First-principles data

Calculations on the etch step (*NH)(*O)2SiF + HF(g) + H2O(g) → (*NH)(*O)SiF2 + *OH + H2O(g) (HF breaking the Si-O back bond, with H2O as the proton's relay; NH in place of one of the site's O neighbours) on OH-terminated SiO2(101) (α-cristobalite, single silanols, 4.9 OH nm⁻²) (periodic slab with a lateral area of 1.63 nm²) with HSE06-D3(BJ)//r2SCAN+rVV10 (remark: r2SCAN+rVV10 missed its lab check on barriers) yield a ΔE‡ relative to the adsorbed reactants of 1.25 eV, a saddle-point energy relative to the separated-reactant asymptote of 0.07 eV and a transition-state energy relative to the adsorbed products of 0.50 eV.
With harmonic transition-state theory on r2SCAN+rVV10//rev-vdW-DF2, we obtain for the reaction MoCp(NO)* → Mo(NO)* + (Cp)* on Mo(321) (remark: the same calculation in rev-vdW-DF2 missed its lab check on barriers; a ligand is bound by another atom than usual; DFT didn't follow the whole path) a log10(k_rev/s⁻¹) at 300 °C, per site at unit coverages of 2.3.
With LDA, we obtain for polar orthorhombic (Pca21) ZrO2 with Ga on 6.25% of the cation sites and F on 3.12% of the anion sites (stress-free, one quasi-random Zr30Ga2O62F2 cell, single domain, axis 1 the long one and 3 along the polarization as counted from fluorite) (remark: not checked against measurements) a piezoelectric stress constant e33 of -1.81 C/m2, a piezoelectric stress constant e31 of -1.59 C/m2, a piezoelectric stress constant e32 of -1.78 C/m2, a piezoelectric stress constant e15 of -0.38 C/m2 and a piezoelectric stress constant e24 of 0.83 C/m2.
Calculations on the loss of one H atom from adsorbed CH3C(CH)N to the Al/Ni-terminated NiAl(110) surface, leaving CH3C(C)N* and H* with rev-vdW-DF2 (remark: not checked against measurements) yield a ΔE_rxn (species adsorbed separately) of 0.48 eV.
With r²SCAN, we obtain for C on Si's site next to O on N's site in β-Si3N4 in P63/m (charge -1, C1 symmetry, atom: the defect's C, with 3 N and 1 Si as neighbours) an ω_E (stiffest axis, all other atoms clamped) of 839 cm^-1, a middle principal Einstein frequency of the atom with the rest of the lattice held fixed of 713 cm^-1 and a single-atom vibrational frequency in the softest direction with all other atoms frozen of 683 cm^-1.
Calculations on a slab model of the orthorhombic Pca21 Hf0.5Zr0.5O2 (111) surface (free-standing, 5 cation layers) (polar axis c, Hf and Zr in alternate planes, in-plane lattice relaxed, with areas as cut, with 1 × (OH⁻ added on the positive face and H⁺ added on the negative face) per 45 Å² cell) with LDA on r2SCAN+rVV10 geometries (remark: not checked against measurements) yield a specific surface energy (mean of both faces, relative to the crystal and free H2O at 0 K) of 1.0 J/m^2, an excess energy over the bulk monoclinic (P21/c) polymorph and free H2O molecules at 0 K of 324.3 meV per cation, a bulk energy difference ΔE, parent phase minus monoclinic (P21/c) phase of 43.3 meV per cation and a reaction energy relative to the bare film per pair of charges added to the surfaces, with uptake of H2O (negative if favorable) of -2.937 eV.
With rev-vdW-DF2//r2SCAN+rVV10, we obtain for Hf(OMe)4 adsorbed on 4H-SiC(0001), with one OH on each top Si atom (molecularly adsorbed at 1.02 per nm²) (remark: not checked against measurements; an idealized termination; counts from the monomer, though the vapour can be largely dimers) an adsorption energy E_ads (negative = exothermic) of -1.53 eV.
With r²SCAN, we obtain for an O atom (bonded to 1 In, 1 Ga and 1 Zn; 2.92 Å from the defect) at an O vacancy (charge 0; the missing O was bonded to 1 In, 2 Ga and 1 Zn; nearest metals In at 1.4 Å, Ga at 1.8 Å, Zn at 2.5 Å, Ga at 2.5 Å and Ga at 3.5 Å) in a-InGaZnO (In:Ga:Zn = 1:2:1) (remark: such values missed their lab check; a learned potential made the glass) a ¹⁷O quadrupolar coupling constant C_Q of 4.33 MHz and a quadrupolar asymmetry parameter η_Q of 0.65.
With GGA-PBEsol, we obtain for Ti on the Sc site at the Σ11 (113)[1-10] symmetric tilt grain boundary in L1_2 Al3Sc (one solute per 1.11 nm² of boundary area) (remark: not checked against measurements) a solute segregation energy to the energetically preferred site from a substitutional site in bulk Al3Sc (negative if bound) of -0.18 eV.
Calculations on the ligand transfer O* + COF2 → O-COF* + F*, which hands F to a top Zn atom (originally bonded to 3 O) on clean (10-10) facet of wurtzite-structure ZnO (lateral cell area of 1.34 nm²) with transition-state theory on RPBE//r2SCAN+rVV10 (remark: not checked against measurements) yield a log10 k (k in s⁻¹) at 150 °C, starting from the adsorbed state of 10.2, a log10 k (k in s⁻¹) at 250 °C, starting from the adsorbed state of 10.6 and a log10 k (k in s⁻¹) at 350 °C, starting from the adsorbed state of 10.9.
With rev-vdW-DF2//r2SCAN+rVV10, we obtain for H2O adsorbed on a full inhibitor layer of bis(dimethylamino)dimethylsilane (bound by SiMe2(NMe2)2 + H* → SiC4H12N* + C2H7N; 1.4 per nm²) on Cu2O(100) with 5.6 bridging OH per nm² (a model of copper's native oxide) (1.43 nm² cell) (remark: r2SCAN+rVV10 missed its lab check on layers' densities and losses) a molecular adsorption energy (negative if bound) of -0.55 eV.
With LAK on r2SCAN geometries, we obtain for an O atom (bonded to 4 Zn; 3.54 Å from the defect) at interstitial H (charge +1; as a hydroxyl; nearest metals Zn at 2.4 Å, Zn at 2.4 Å, Zn at 2.4 Å, Zn at 2.5 Å and Zn at 2.5 Å) in a-InZnO (In:Zn = 1:5) (remark: such values missed their lab check; a learned potential made the glass) a ¹⁷O quadrupolar coupling constant C_Q of -1.41 MHz.
Calculations on one Xe atom in amorphous sp²-bonded BN with transition-state theory on PBE0-D3(BJ) on r2SCAN+rVV10 geometries (remark: not checked against measurements; the glass is a bond-switching model; uncertain by an order of magnitude or more; a real film may be far more permeable) yield a decadic logarithm of the gas permeability coefficient in mol/(m s Pa), low-concentration limit, 25 °C, median of 5 model cells of -86.9, a decadic logarithm of the gas permeability coefficient in mol/(m s Pa), low-concentration limit, 200 °C, median of 5 model cells of -60.1 and a decadic logarithm of the gas permeability coefficient in mol/(m s Pa), low-concentration limit, 400 °C, median of 5 model cells of -46.5.
Calculations on the gas-phase reaction Ru(CH2CHCHCH2)(PhEt) → Ru(CH2CHCHCH2) + PhEt (PhEt: ethylbenzene) with PBE0-D3(BJ) (remark: not checked against measurements) yield an enthalpy of reaction at 298 K of 302.2 kJ mol⁻¹ and an entropy change on reaction at a temperature of 298 K and a pressure of 1 bar of 197 J/(mol K).
Calculations on the reaction 1/3 Ru3(CO)12(g) + 4 N2O(g) → Ru(s) + 4 CO2(g) + 4 N2(g) with optB88-vdW//rev-vdW-DF2 (remark: this method missed its lab check, putting depositions too far uphill) yield an electronic contribution to the reaction energy of -10.85 eV, a reaction free energy ΔG(T = 200 °C, p_i = 1 bar for each gas) of -13.31 eV, a reaction free energy ΔG(T = 300 °C, p_i = 1 bar for each gas) of -13.79 eV and a reaction free energy ΔG(T = 400 °C, p_i = 1 bar for each gas) of -14.27 eV.
With LAK ΔSCF on r2SCAN geometries, we obtain for a Ga atom (with a share of the trapped electrons; neighbours O at 1.88, 1.88 and 1.97 Å; nearest metal Zn at 2.51 Å; 1.41 Å from the defect) at an O vacancy (charge 0; the missing O was bonded to 2 Ga and 1 Zn; nearest metals Ga at 1.4 Å, Zn at 1.4 Å, Ga at 2.1 Å, Zn at 3.5 Å and Zn at 3.6 Å) in amorphous InGaZnO4 cooled from the melt at 3 K/ps (remark: not checked against measurements; a learned potential made the glass) a Ga 2p core-level shift (CLS) from the mean Ga binding energy in the pristine film of -0.93 eV.
Calculations on the gas-phase ion-pair formation e⁻ + SiH3(CH2tBu) → SiH2(CH2tBu)⁺ + H⁻ + e⁻ with ωB97M-V//ωB97X-D3(BJ) (remark: not checked against measurements) yield a 0 K thermochemical limit for the reaction of 9.78 eV.
Calculations on the reaction SiCl3* + H* → SiCl2* + HCl(g) (elimination from an adsorbed fragment; the group's Cl leaves with the other site's H) at neighbouring atoms of two dimers in one row (Si-SiCl3 and Si-H) on otherwise H-covered Si(001)-2×1 (2.36 nm² cell) with rev-vdW-DF2//r2SCAN+rVV10 (remark: not checked against measurements; the path's product lies well above the lowest) yield a reaction energy to the separated products of 3.33 eV, a reaction energy ΔE before by-product desorption, products adsorbed of 3.09 eV and an energy needed to release the adsorbed product into the gas phase of 0.25 eV.
With PBEsol + transition-state theory with r2SCAN vibrations, we obtain for the Al vacancy on Al/Cu-terminated θ-CuAl2(101) (outermost atoms shifted to the lowest-energy configuration found without enlarging the as-cut cell) (remark: the same calculation in r2SCAN missed its lab check on pure metals' adatoms; its lowest form is Al vacancy plus Al on Cu's site plus Cu on Al's site; this form of the face wouldn't be stable in equilibrium; the path runs obliquely to this direction) a log10 D_defect (cm²/s) at 300 °C, ⊥ [-1-11] of -7.4.
With r2SCAN+rVV10, we obtain for interstitial B inside the layer in free-standing monolayer 2H-MoSe2 (remark: such values missed their lab check) a (1+/0) donor level above the valence band of 0.54 eV, a (1+/0) donor level below the conduction band of 1.03 eV, a vacuum-referenced (+1/0) charge transition level of -5.04 eV, a (0/1−) acceptor level above the valence band of 1.15 eV, a (0/1−) acceptor level below the conduction band of 0.42 eV and a vacuum-referenced (0/-1) charge transition level of -4.43 eV.
Calculations on a bilayer of H-MoSTe (Te-Mo-S from the bottom) on WSe2 sliding from AbA BcB to AbA CaC stacking (stacking listed bottom to top, anions in uppercase, layers strained to a common in-plane lattice constant) with optB86b-vdW (remark: not checked against measurements) yield a lattice constant a of 3.317 angstrom, a Δ(V_vac,top − V_vac,bottom) of 71.7 mV and a 2D switchable OOP polarization (half the absolute change in dipole moment per area) of 0.318 pC/m.
With ωB97M-V//ωB97X-D3(BJ), we obtain for the gas-phase dissociative electron attachment e⁻ + TiCl(OH)3 → TiCl(OH)2 + OH⁻ (remark: not checked against measurements) a 0 K thermochemical limit for the reaction of 2.57 eV.
Calculations on MeSO3H adsorbed on hydroxylated anatase TiO2(001), with 4.7 terminal OH per nm² (molecularly adsorbed at 0.78 per nm²) with HSE06-D3//r2SCAN+rVV10 (remark: not checked against measurements; the real surface's reconstruction is left out; at best metastable, as a reacted form is lower in r2SCAN+rVV10) yield an adsorption energy E_ads (negative = exothermic) of -1.11 eV.
With PBEsol (partly with r2SCAN force constants) + T-matrix and Boltzmann transport, we obtain for Si on N's site in wurtzite AlN in P63mc (charge -1, no free-carrier scattering, averaged over directions) (remark: the same calculation in r2SCAN missed its lab check on dopants that give free carriers; the defect's scattering is probably a little low; the change in the bonds probably reaches beyond the atoms calculated) a κ_lat(300 K) at a defect concentration of 1×10¹⁷ cm⁻³ of 311 W/(m K), a κ_ph (T = 300 K, n_def = 1 × 10¹⁸ cm⁻³) of 302 W/(m K), a κ_ph (T = 300 K, n_def = 1 × 10¹⁹ cm⁻³) of 245 W/(m K), a lattice heat conductivity for 1 × 10²⁰ defects per cubic centimetre at 300 K of 123 W/(m K) and a phonon heat conductivity for 1 × 10²¹ defects per cubic centimeter at 300 K of 41.4 W/(m K).
Calculations on a cross-layer V_Se–V_Se divacancy in free-standing monolayer 1T-PtSe2 with rev-vdW-DF2 (remark: depends on the cell's size; not checked against measurements) yield an uncharged defect formation energy with solid selenium as the reservoir of 4.06 eV, an energy of formation when neutral, platinum-rich environment of 3.18 eV and an energy of formation when neutral, selenium-rich environment of 4.06 eV.
With ωB97M-V//ωB97X-D3(BJ), we obtain for the gas-phase dissociative electron attachment e⁻ + MoCl3(OtBu) → MoCl3 + OtBu⁻ (remark: not checked against measurements) a 0 K thermochemical limit for the reaction of 1.64 eV.
With transition-state theory on ωB97M-V//r2SCAN+rVV10, we obtain for the etch step CH3Cl(g) → CH3 (on 1 O) + Cl (on 1 Hf) (CH3Cl breaking its C-Cl bond) on bare amorphous HfO2 (1.19 nm² cell) (remark: not checked against measurements; one patch of a glass that a learned potential made) a log10 of the pseudo-first-order rate constant in s⁻¹ per free site, from the gas at 1 Torr and 250 °C of -3.3, a log10 of the pseudo-first-order rate constant in s⁻¹ per free site, from the gas at 1 Torr and 600 °C of -1.2, a log10 k (k in s⁻¹) at 25 °C, starting from the adsorbed state of -13.0, a log10 k (k in s⁻¹) at 250 °C, starting from the adsorbed state of -2.1 and a log10 k (k in s⁻¹) at 600 °C, starting from the adsorbed state of 3.7.
Calculations on Cu_Ga + H near the interface of amorphous Al2O3 on amorphous InGaZnO4 (1.9 Å into the a-InGaZnO4 from interface 1) with HSE (remark: one site in one model; the glass itself may hold the carrier; includes a wider rearrangement of the stack; its depth differs with its charge; this method missed its lab check) yield a (+3/0) charge transition level above the VBM of amorphous InGaZnO4 of 0.94 eV.
With r²SCAN, we obtain for wurtzite Al0.67Sc0.33N with Mg on 8.33% of the cation sites and O on 8.33% of the anion sites (fully relaxed, one Al28Sc16Mg4N44O4 SQS, lowest unconstrained polarization switching pathway found for 48 f.u.) (remark: not checked against measurements) a ferroelectric switching energy barrier of 58.8 meV per formula unit.
With transition-state theory on optB88-vdW//r2SCAN+rVV10, we obtain for tetrakis(dimethylamido)molybdenum adsorbed on a full inhibitor layer of (dimethylamino)trimethylsilane (bound by SiMe3(NMe2) + H* → SiC3H9* + C2H7N; 2.7 per nm²), less one molecule per cell, on amorphous Al2O3 surface with an OH density of 7.2 nm⁻² (lateral cell area: 1.11 nm²) (remark: not checked against measurements; one patch of a glass that a learned potential made; the slab has a lower form; with estimated vibrations) an Arrhenius activation energy of molecular desorption at 250 °C of 1.07 eV, a log10 of the first-order rate constant for molecular desorption in s⁻¹ at 150 °C of 5.9, a log10 of the first-order rate constant for molecular desorption in s⁻¹ at 250 °C of 8.3 and a log10 of the first-order rate constant for molecular desorption in s⁻¹ at 350 °C of 10.0.
With transition-state theory on optB88-vdW//r2SCAN+rVV10 (no better than guessing on published processes), we obtain for the initial uptake of MoCl5 after the inhibitor 3-hexyne (100 Pa; a layer with a one-molecule gap in each cell wherever it stays) on bare W(110) versus amorphous Si3N4 with 4.3 NH2 and 4.3 NH per nm² (precursor at 10 Pa) (remark: r2SCAN+rVV10 missed its lab check on sticking probabilities; first steps on ideal surfaces, not a film's selectivity; one patch of a glass that a learned potential made; the slab has a lower form; this approach missed its lab check on selectivity; uptake on Si3N4 may be too high; uptake on W(110) may be too high) a lg of the substrate-to-substrate uptake rate ratio, W(110) divided by Si3N4, T = 250 °C of 0.0, a lg of the substrate-to-substrate uptake rate ratio, W(110) divided by Si3N4, T = 400 °C of 0.0 and a lg of the substrate-to-substrate uptake rate ratio, W(110) divided by Si3N4, T = 550 °C of 0.4.
With r2SCAN-D4/SMD//B3LYP-D4, we obtain for F⁻-induced Ge–Si bond scission in the SiGe model cluster Ge(SiH3)F2-SiH3 in water (3 extra explicit H2O, [etchant] = 1 M, associative pathway) (remark: this method missed its lab check; in ωB97M-V/SMD it lies below a neighboring minimum, so is no barrier from that side) a Gibbs free energy change at 25 °C from the separated reactants to transition state 4 (H-transfer step) of 110.6 kJ mol⁻¹.